Computed values

dissociation of adsorbed CH3CH2CH2 into adsorbed CH3CH2CH and H on Ni/Si-terminated NiSi(010) (b < a < c setting)
functional: harmonic transition-state theory on optB88-vdW//rev-vdW-DF2
remark: the same calculation in rev-vdW-DF2 missed its lab check on barriers
log10(kf/s⁻¹) at 200 °C: 0.8
log10(kf/s⁻¹) at 300 °C: 3.0
log10(kf/s⁻¹) at 400 °C: 4.5
log10 of the site-normalized backward rate constant in s⁻¹ at unit coverages, 300 °C: 1.6

amorphous-phase InGaZnO4, O atom (bonded to 3 In and 1 Zn at 1.94 to 2.20 Å), defect-free, melt-quenched sample 5
functional: r2SCAN with semicore states
remark: such values missed their lab check; a learned potential made the glass
oxygen-17 quadrupolar coupling C_Q: -1.94 MHz

a-In–Ga–Zn–O with cation ratio In:Ga:Zn = 2:3:1, O atom (bonded to 1 In, 1 Ga and 1 Zn; 3.46 Å from the defect) at interstitial H (charge -1; as a hydroxyl; nearest metals Zn at 2.5 Å, Ga at 2.6 Å, In at 2.8 Å, In at 2.9 Å and In at 3.0 Å)
functional: HSE06 on r2SCAN geometries
remark: such values missed their lab check; a learned potential made the glass; metals trap two of the electrons, and in HSE06 such forms are almost never as stable as charge +1; includes a lasting rearrangement of the glass
oxygen-17 quadrupolar coupling C_Q: 5.94 MHz

diamond cubic Si (#227), Au at a substitutional site neighboring C at a substitutional site (Au_Si–C_Si), charge 0, spin 1/2, about Cs symmetry, nucleus: C with 3 Si at 1.93 Å and 1 Au at 2.23 Å, part of the defect, 4.08 Å from the atom with the most spin
functional: PBEsol on HSE06 geometries
¹³C isotropic hyperfine parameter a_iso: -2.19 MHz
axial component b of the carbon-13 hyperfine tensor (A∥ = a + 2b): 2.01 MHz
integrated spin magnetization in the atom's Voronoi volume: 0.019 electrons

the gas-phase dissociative ionization e⁻ + Cu(allyl) → Cu⁺ + allyl + 2 e⁻
functional: CCSD(T)//ωB97X-D3(BJ)
remark: not checked against measurements
thermodynamic threshold energy at 0 K: 9.69 eV

monoclinic HfO2 (#14), Co-for-Hf substitution (Co_Hf), charge -2, spin 3/2, about C1 symmetry, nucleus: O with 2 Hf at 1.98 to 2.05 Å and 1 Co at 2.09 Å, 2.09 Å from the atom with the most spin
functional: HSE06
¹⁷O principal hyperfine coupling constant (smallest in magnitude): -10.7 MHz
¹⁷O HFC principal value Aii (second largest in magnitude): -10.8 MHz
oxygen-17 hyperfine interaction tensor eigenvalue farthest from zero: -17.8 MHz
core contribution to the ¹⁷O Fermi contact term: 1.14 MHz

gaseous SiH2(OtBu)⁺, singlet, cation of: (tert-butoxo)dihydridosilicon
functional: ωB97X-D3(BJ)
distance from central Si to ligand H: 1.467 Å
d(Si–O): 1.550 Å
angle H-Si-H: 122 deg
minimum bond angle θ(H–Si–O): 116 deg
largest ∠H–Si–O: 123 deg

dimethylaminosilane on a clean titanium (0001) surface, coverage 0.84 per nm², reacted: split into SiC2H6N (on Ti) and 3 × H (on Ti), 3 Si-H bonds opened
functional: rev-vdW-DF2
remark: the program warned about an electronic state
shortest Si-Ti bond length between adsorbate and surface: 2.51 Å